r2SCAN gives V_O near the SiO$_{2}$/Si$_{0.75}$Ge$_{0.25}$(001) interface, Si$_{0.75}$Ge$_{0.25}$ strained to Si (5.7 Å into the amorphous SiO2 from interface 1, total charge 0, reaction: Si-Si + HCl → Si-Cl + H-Si) (remark: one path at one site in one model; an end point may not be fully relaxed; may include a change elsewhere in the stack; more than one step, with one saddle converged; not checked against measurements) a ΔE$_{TS}$ vs. neutral site + HCl(g) of 1.36 eV.